Calculated properties

## O at the Σ19 (116)[1-10] symmetric tilt grain boundary in bcc Mo, interstitial, 3.27 solute atoms per nm²
LAK + Landauer transport results
remark: the same calculation in r2SCAN missed its lab check on pure metals' clean boundaries; may not be converged
ΔγGB (specific resistance change from the clean GB): 0.169 fΩ m²
ASR (area-specific resistance): 1.07 fΩ m²
average electron reflection coefficient: 56.0 %
Landauer conductance divided by cross-sectional area: 0.5258 ×10¹⁵ S/m²

## Ta solutes at the symmetric Σ11 (113)[1-10] tilt boundary in fcc Ir, dopant on Ir site, 8.16 dopant atoms/nm²
PBEsol with spin–orbit coupling + Landauer transport results
remark: the same calculation in r2SCAN missed its lab check on pure metals' clean boundaries; may not be converged
ΔγGB (specific resistance change from the clean GB): 0.608 fΩ m²
ASR (area-specific resistance): 0.936 fΩ m²
average electron reflection coefficient: 64.5 %
Landauer conductance divided by cross-sectional area: 0.6890 ×10¹⁵ S/m²

## Al solutes at the symmetric Σ11 (332)[1-10] tilt boundary in fcc Cu, dopant on Cu site, 3.34 dopant atoms/nm²
LAK + Landauer transport results
remark: the same calculation in r2SCAN missed its lab check on pure metals' clean boundaries; may not be converged
ΔγGB (specific resistance change from the clean GB): 0.038 fΩ m²
ASR (area-specific resistance): 0.224 fΩ m²
average electron reflection coefficient: 20.1 %
Landauer conductance divided by cross-sectional area: 0.8956 ×10¹⁵ S/m²

## hydrogen at a Σ5 (001) twist grain boundary in face-centered cubic rhodium, interstitially segregated, 2.77 solute atoms per square nanometre
r2SCAN + Landauer transport results
remark: this method missed its lab check on pure metals' clean boundaries; may not be converged
ΔγGB (specific resistance change from the clean GB): 0.019 fΩ m²
ASR (area-specific resistance): 0.418 fΩ m²
average electron reflection coefficient: 49.8 %
Landauer conductance divided by cross-sectional area: 1.194 ×10¹⁵ S/m²

## interstitial O at the Σ5 (310)[001] symmetric tilt grain boundary in CsCl-type RuAl, 1.18 solute atoms per nm²
LAK + Landauer transport results
remark: the same calculation in r2SCAN missed its lab check on pure metals' clean boundaries
ΔγGB (specific resistance change from the clean GB): 0.4 fΩ m²
ASR (area-specific resistance): 2.95 fΩ m²
average electron reflection coefficient: 79.4 %
Landauer conductance divided by cross-sectional area: 0.2686 ×10¹⁵ S/m²

## Ni at the (10-12)[1-210] symmetric tilt boundary in hexagonal close-packed Ru, dopant on Ru site, 5.84 dopant atoms/nm²
PBEsol + Landauer transport results
remark: the same calculation in r2SCAN missed its lab check on pure metals' clean boundaries; may not be converged
ΔγGB (specific resistance change from the clean GB): -0.072 fΩ m²
ASR (area-specific resistance): 0.472 fΩ m²
average electron reflection coefficient: 45.0 %
Landauer conductance divided by cross-sectional area: 0.9532 ×10¹⁵ S/m²

## Ni substituting for Al at the asymmetric 52.2° grain boundary (3 -4 0)/(2 -11 10) (Σ75) in CsCl-type NiAl, lowest arrangement found, 3.25 antisite atoms per nm²
LAK + Landauer transport results
remark: the same calculation in r2SCAN missed its lab check on pure metals' clean boundaries; includes any change in the boundary's own structure; may depend on the cell's size; may not be converged
ΔγGB (specific resistance change from the clean GB): 0.037 fΩ m²

## Ru on the Cu site at the (101)[010] symmetric tilt grain boundary of θ-CuAl2, solute coverage 4.34 atoms/nm²
PBEsol + Landauer transport results
remark: the same calculation in r2SCAN missed its lab check on pure metals' clean boundaries; a lower structure of the clean boundary exists; may not be converged
ΔγGB (specific resistance change from the clean GB): 0.704 fΩ m²
ASR (area-specific resistance): 1.34 fΩ m²
average electron reflection coefficient: 57.5 %
Landauer conductance divided by cross-sectional area: 0.4290 ×10¹⁵ S/m²